DFT results

DFT (LDA) run on Ge1 N8 Si5 (space group No. 6), under uniaxial strain of -2.4% in the [010] direction finished: mean electron effective mass = 0.70 electron masses